Calculated properties

Formula & Symmetry & Case & Method & Remark & Result \\
\hline
KTlCd2F4Cl2 & I4mm & at 1 GPa & r²SCAN & - & lowest q = 0 optical phonon frequency ν_opt (minus sign if imaginary) 54.09 1/cm \\
NiRhF6 & R-3 & - & PET-OMat-S (machine-learned potential) & - & lowest q = 0 optical phonon frequency ν_opt (minus sign if imaginary) 129.1 1/cm \\
Ga₂ZnCu₃ & P4/mmm & - & GGA-PBEsol & - & lowest q = 0 optical phonon frequency ν_opt (minus sign if imaginary) 82.06 1/cm \\
CuAuPt₂ & P4mm & - & PET-OMAD-S (machine-learned potential) & - & lowest q = 0 optical phonon frequency ν_opt (minus sign if imaginary) 67.18 1/cm \\
Co2Fe7 & P-31m & - & GGA-PBEsol & doubtful: the cells may be in different spin or electronic states, so their differences needn't come from the stated change & lowest q = 0 optical phonon frequency ν_opt (minus sign if imaginary) 152.1 1/cm \\
SnAlMn & Pnma & +0.8% biaxial strain in the (001) plane & GGA-PBEsol & - & lowest q = 0 optical phonon frequency ν_opt (minus sign if imaginary) 95.12 1/cm \\
Al₂InNSb₂ & Cm & - & GGA-PBEsol & - & lowest q = 0 optical phonon frequency ν_opt (minus sign if imaginary) 16.90 1/cm \\
BiAuS₂ & R-3m & - & HSE & - & lowest q = 0 optical phonon frequency ν_opt (minus sign if imaginary) 36.94 1/cm \\
SrCu2Te2 & P-3m1 & - & BEEF-vdW & - & lowest q = 0 optical phonon frequency ν_opt (minus sign if imaginary) 36.16 1/cm \\
Al₂Ti₆O & Fm-3m & - & HSE & - & lowest q = 0 optical phonon frequency ν_opt (minus sign if imaginary) 186.9 1/cm \\
ZnSiAs₂ & R3m & - & optB88-vdW & - & lowest q = 0 optical phonon frequency ν_opt (minus sign if imaginary) 62.68 1/cm \\
Al3P2Sb & P3m1 & - & r²SCAN & - & lowest q = 0 optical phonon frequency ν_opt (minus sign if imaginary) 66.83 1/cm; average lattice thermal conductivity at room temperature 35.34 W/m-K; phonon thermal conductivity perpendicular to the c-axis at room temperature 43.21 W/m-K; c-axis component of the lattice thermal conductivity tensor at room temperature 19.61 W/m-K; isotopically pure lattice thermal conductivity κ_pure at room temperature, averaged over x, y and z 35.88 W/m-K \\
Li₅NBr₂ & Immm & at 12 GPa & DFT-LDA & - & lowest q = 0 optical phonon frequency ν_opt (minus sign if imaginary) 103.6 1/cm; average high-frequency dielectric constant 4.347; polarization-averaged long-wavelength refractive index 2.085 \\
Zr₃S₃SeTe₂ & Cm & +3% biaxial strain in the (001) plane & r2SCAN+D3(BJ) & - & lowest q = 0 optical phonon frequency ν_opt (minus sign if imaginary) 41.71 1/cm \\
Ga2PN & P4/mmm & - & PET-OMAD-S (machine-learned potential) & - & lowest q = 0 optical phonon frequency ν_opt (minus sign if imaginary) -239.6 1/cm \\
TaMoO₄ & P-42₁m & - & CHGNet 0.3.0 (machine-learned potential) & doubtful: it relaxed to a cell whose proportions differ from the given one's by over 8% & lowest q = 0 optical phonon frequency ν_opt (minus sign if imaginary) 94.31 1/cm \\
GaInHf₄ & C2/m & on the lattice of Ti4InGa & MACE-MPA-0 (machine-learned potential) & - & lowest q = 0 optical phonon frequency ν_opt (minus sign if imaginary) 55.41 1/cm \\
AlCuS₂ & C2 & - & PET-OMAD-S (machine-learned potential) & - & lowest q = 0 optical phonon frequency ν_opt (minus sign if imaginary) 36.50 1/cm \\
Mg₂C₃ & C2/m & - & DFT-LDA & - & lowest q = 0 optical phonon frequency ν_opt (minus sign if imaginary) 234.6 1/cm \\
EuAgSF & P4/nmm & - & r²SCAN & - & lowest q = 0 optical phonon frequency ν_opt (minus sign if imaginary) 36.38 1/cm \\
PtTiSi & P6₃mc & - & PET-MAD-S 1.6 (machine-learned potential) & - & lowest q = 0 optical phonon frequency ν_opt (minus sign if imaginary) 99.76 1/cm \\
Cu₃Mg₂Ca & P4/mmm & - & PET-OMat-S (machine-learned potential) & - & lowest q = 0 optical phonon frequency ν_opt (minus sign if imaginary) 87.20 1/cm \\
HgF₂ & Pnma & +1% uniaxial strain along [100] & PET-OMAD-S+D3(BJ) (machine-learned potential) & - & lowest q = 0 optical phonon frequency ν_opt (minus sign if imaginary) 38.86 1/cm \\
SnZn₂SiN₄ & I-4 & - & DFT-LDA & - & lowest q = 0 optical phonon frequency ν_opt (minus sign if imaginary) 164.1 1/cm \\